DFT results

Within HSE06 on r2SCAN geometries, an O atom (bonded to 4 In; 3.41 Å from the defect) at an O vacancy holding one H (charge -1; as H on metal; the missing O was bonded to 1 In, 2 Ga and 1 Zn; nearest metals Ga at 1.6 Å, Ga at 1.6 Å, Zn at 2.1 Å, In at 2.1 Å and In at 3.7 Å) in amorphous mixed oxide of indium, gallium and zinc in the atomic proportions 2:1:1 (remark: such values missed their lab check; a learned potential made the glass; it may ionize in a larger cell; metals trap two of the electrons, and in HSE06 such forms are almost never as stable as charge +1; the sign means little, as η is near 1) is found to have a ¹⁷O QCC (C_Q) of -3.11 MHz.

An O atom (bonded to 1 In and 3 Zn; 3.71 Å from the defect) at interstitial H (charge -1; as a hydroxyl; nearest metals Zn at 2.3 Å, Zn at 2.5 Å, Zn at 2.7 Å, In at 2.7 Å and In at 2.7 Å) in a-InZnO (In:Zn = 1:3) was studied in LAK on r2SCAN geometries (remark: such values missed their lab check; a learned potential made the glass; it may ionize in a larger cell; metals trap two of the electrons, and in HSE06 such forms are almost never as stable as charge +1), where its ¹⁷O QCC (C_Q) equals 1.30 MHz.